DFT results

We ran DFT-PBEsol on tetragonal Co4NbTi5 (space group P4/mmm, No. 123) and found that its E_form is -0.3 eV atom⁻¹. When the (100) face of tetragonal Ag2RuV (space group P4/nmm, No. 129) (8.8 Å film) is calculated with hybrid DFT (HSE06), the density of states within about 0.2 eV of the Fermi energy is 0.365 states/eV per atom. When a neutral Se vacancy (site 3 of 3) in SnGeSSe3 (space group C2/m) (24-atom cell, from the pure elements) is calculated with vdW-DF-cx (remark: doubtful: it includes the strain energy of another functional's geometry), the ΔEf is 0.8 eV. When a substitutional Ni impurity at the Ta site (Ni(Ta)) in trigonal TaSi2 (space group P3212, No. 153) (1 in 9) is calculated with DFT-PBEsol, the substitutional energy is 2.2 eV.